Computed values

With LAK, we obtain for a neutral bismuth antisite on the selenium site (6-fold site) in monoclinic BiSb3Se2Te4 [Cm] (30-atom cell) (remark: doubtful: the moment doesn't fit the electron count, so bands are partly filled on this k-mesh) a net spin magnetization integrated over the cell of 0.778 μ_B and a largest atomic spin magnetic moment of 0.124 μ_B.
With PBE+D3, we obtain for neutral interstitial fluorine in rutile magnesium fluoride (under -2.4% of biaxial strain in the (001) plane, 24-atom cell) a net spin magnetization integrated over the cell of 1 μ_B and a largest atomic spin magnetic moment of 0.432 μ_B.
With PBE+D3, we obtain for the neutral aluminum vacancy (site 1 of 2) in monoclinic InGaAl2N4 [Pm] (32-atom cell) a net spin magnetization integrated over the cell of 3 μ_B and a largest atomic spin magnetic moment of 0.597 μ_B.
Calculations on a substitutional tantalum impurity at the tungsten site (site 1 of 3) in tetragonal W3MoO12 [P4] (1 in 6) with DFT-PBEsol (remark: doubtful) yield a net spin magnetization integrated over the cell of 0.478 μ_B and a largest atomic spin magnetic moment of 0.043 μ_B.
With PBE+D3, we obtain for the neutral barium vacancy in tetragonal BaAu2O4 [I4_1/a] (28-atom cell) a net spin magnetization integrated over the cell of 0.000 μ_B and a largest atomic spin magnetic moment of 0.000 μ_B.
Calculations on a substitutional carbon impurity at the nitrogen site (site 1 of 6) in trigonal In2AlN3 [P3m1] (16.7% C) with DFT-PBEsol (remark: doubtful) yield a net spin magnetization integrated over the cell of 0.279 μ_B and a largest atomic spin magnetic moment of 0.122 μ_B.
Calculations on N substituting for O (1-fold site) in CdSeO3 [Pnma] (8.33% N) with PBE+D3 yield a net spin magnetization integrated over the cell of 1 μ_B and a largest atomic spin magnetic moment of 0.457 μ_B.
With DFT-r2SCAN, we obtain for a substitutional titanium impurity at the indium site (next to 4 Sb) in orthorhombic In2Al2AsSb3 [Pmm2] (12.5% Ti) a net spin magnetization integrated over the cell of 0.998 μ_B and a largest atomic spin magnetic moment of 0.939 μ_B.